{"formula": "intermetallic SrGa2Al2", "sg": "Imm2, #44", "case": "neutral Ga(i) center, 25-atom simulation cell, with respect to the elemental phases", "xc": "PET-OMAD-S (machine-learned potential)", "formation energy [eV]": 1.8}
{"formula": "ordered HgSe0.5Te0.5", "sg": "R3m, #160", "case": "neutral V(Te) center, 28-atom simulation cell, with respect to the elemental phases", "xc": "PET-MAD-S 1.6+D3(BJ) (machine-learned potential)", "formation energy [eV]": 1.4}
{"formula": "Al2 B1 Ga1 N4", "sg": "Pm, #6", "case": "neutral V(Ga) center, 32-atom simulation cell, with respect to the elemental phases", "xc": "DFT (LDA)", "remark": "doubtful: it includes the strain energy of another functional's geometry", "formation energy [eV]": 6.9}
{"formula": "indium gallium aluminum phosphide (In2Ga2AlP5)", "sg": "Cm, #8", "case": "neutral V(P) center (next to 1 Al and 3 In), 30-atom simulation cell, with respect to the elemental phases", "xc": "DFT (PBEsol)", "remark": "doubtful: it includes the strain energy of another functional's geometry", "formation energy [eV]": 2.4}
{"formula": "ordered NbS0.5Se1.5", "sg": "P-6m2, #187", "case": "neutral S(Se) center (site 1 of 3), 36-atom simulation cell, with respect to the elemental phases", "xc": "PBE+D3(BJ)", "formation energy [eV]": -0.5}
{"formula": "strontium calcium copper oxide (SrCaCu2O4)", "sg": "P4/mmm, #123", "case": "neutral Ca(Sr) center, 32-atom simulation cell, with respect to the elemental phases", "xc": "DFT (PBE)", "formation energy [eV]": -0.1}
{"formula": "W2MoN3", "sg": "P3m1", "case": "neutral N vacancy (site 5 of 6), 48-atom cell, from the pure elements", "xc": "DFT (r2SCAN)", "remark": "doubtful: it includes the strain energy of another functional's geometry", "formation energy [eV]": 1.6}
{"formula": "ordered CdS0.5Se0.5", "sg": "P4/mmm, #123", "case": "neutral V(Se) center, 32-atom simulation cell, with respect to the elemental phases", "xc": "DFT (PBEsol)", "remark": "doubtful", "formation energy [eV]": 1.9}
{"formula": "manganese rhodium phosphide (MnRhP4)", "sg": "P2/m, #10", "case": "neutral H(i) center, 24-atom simulation cell, with respect to the elemental phases", "xc": "DFT (LDA)", "formation energy [eV]": 0.3}
{"formula": "magnesium cadmium mercury telluride (MgCd2Hg3Te6)", "sg": "P3m1, #156", "case": "neutral V(Cd) center (site 2 of 2), 36-atom simulation cell, with respect to the elemental phases", "xc": "DFT (PBEsol)", "formation energy [eV]": 2.3}
{"formula": "Co3 Ge1 Ir1 Si3", "sg": "R3, #146", "case": "neutral V(Ir) center, 32-atom simulation cell, with respect to the elemental phases", "xc": "DFT (PBE)", "formation energy [eV]": 1.4}
{"formula": "Ba2ScTaO6", "sg": "Amm2", "case": "neutral O vacancy (next to 1 Ta), 30-atom cell, from the pure elements", "xc": "MACE-MPA-0 (machine-learned potential)", "formation energy [eV]": 6.1}
{"formula": "As1 In3 N2", "sg": "P6_3mc, #186", "case": "neutral As(In) center (next to 4 N), 36-atom simulation cell, with respect to the elemental phases", "xc": "PET-MAD-S 1.6 (machine-learned potential)", "formation energy [eV]": 2.5}
{"formula": "lithium niobite", "sg": "P6_3/mmc, #194", "case": "neutral V(O) center, 32-atom simulation cell, with respect to the elemental phases", "xc": "DFT (r2SCAN)", "formation energy [eV]": 6.0}
{"formula": "molybdenum chromium sulfide (MoCrS4)", "sg": "P-6m2, #187", "case": "neutral V(S) center (next to 3 Cr), 24-atom simulation cell, with respect to the elemental phases", "xc": "rVV10", "remark": "doubtful", "formation energy [eV]": 2.2}
{"formula": "chromium gallium oxide (CrGaO3)", "sg": "R32, #155", "case": "neutral F(i) center, 40-atom simulation cell, with respect to the elemental phases", "xc": "DFT (PBE)", "remark": "doubtful: it includes the strain energy of another functional's geometry", "formation energy [eV]": 0.6}
{"formula": "ordered WS1.5Se0.5", "sg": "P-3m1, #164", "case": "neutral V(W) center (next to 3 S and 3 Se), 36-atom simulation cell, with respect to the elemental phases", "xc": "PBE+D3(BJ)", "formation energy [eV]": 5.3}
{"formula": "titanium niobium tantalum carbide (Ti2NbTa2C5)", "sg": "Cm, #8", "case": "neutral Nb(Ti) center (site 1 of 2), 30-atom simulation cell, with respect to the elemental phases", "xc": "DFT (PBEsol)", "remark": "doubtful: it includes the strain energy of another functional's geometry", "formation energy [eV]": 0.7}
{"formula": "Al2TeSe", "sg": "R3m", "case": "neutral Al vacancy (next to 1 Al and 3 Te), 28-atom cell, from the pure elements", "xc": "PBE+D3(BJ)", "remark": "doubtful", "formation energy [eV]": 1.8}
{"formula": "intermetallic MgLa2Ni2", "sg": "P4/mbm, #127", "case": "neutral V(La) center, 30-atom simulation cell, with respect to the elemental phases", "xc": "DFT (PBEsol)", "remark": "doubtful", "formation energy [eV]": 3.2}
{"formula": "Ni2SbPS6", "sg": "P31m", "case": "neutral Ni vacancy, 30-atom cell, from the pure elements", "xc": "rev-vdW-DF2", "formation energy [eV]": 1.6}
{"formula": "Ta3Nb5N8", "sg": "Pm", "case": "neutral N vacancy (site 3 of 4), 32-atom cell, from the pure elements", "xc": "DFT (PBEsol)", "formation energy [eV]": 3.0}
{"formula": "magnesium lead oxide (MgPbO2)", "sg": "P4mm, #99", "case": "neutral V(O) center, 32-atom simulation cell, with respect to the elemental phases", "xc": "PBE+D3(BJ)", "formation energy [eV]": 4.4}
{"formula": "titanium monohydride", "sg": "Fm-3m, #225", "case": "neutral H(i) center, 54-atom simulation cell, H-rich chemical potentials", "xc": "rev-vdW-DF2", "remark": "doubtful: it includes the strain energy of another functional's geometry", "formation energy [eV]": -0.4}